First-principles data

crystal & symmetry & case & functional & nearest-neighbor Co-C distance (charge state +1) [Å] & nearest-neighbor Co-C distance (charge state 0) [Å] & nearest-neighbor Co-C distance (charge state -1) [Å] \\
\hline
C & Fd-3m & interstitial Co & DD-RSH-CAM & 1.72 & 1.67 & 1.72 \\